formula & space group & method & remark & enthalpy of mixing ΔH$_{mix}$ from the Pm end members Zn$_{2}$SiGeP$_{4}$ and Zn$_{2}$SnGeP$_{4}$ [meV/atom] \\
\hline
Zn$_{4}$SnSiGe$_{2}$P$_{8}$ & Cm & HSE06 & doubtful: it includes the strain energy of another functional's geometry & 2.522 \\